First-principles data

compound; space group; system; theory; result
PbAt₂; -; sheet, parallel-stacked bilayer with At directly above non-interfacial At; DFT-HSE06; calculated smallest direct gap 2.552 eV
CoNiGa2; P4/mmm; 1 + 1 superlattice; DFT-PBEsol; "density 9.138 g/cm³; mean distance to the nearest neighbour 2.474 Å; lattice constant a 2.753 Å; lattice constant c 6.163 Å; mean distance from Co to its 8 nearest neighbours 2.466 Å; mean distance from Ni to its 8 nearest neighbours 2.500 Å"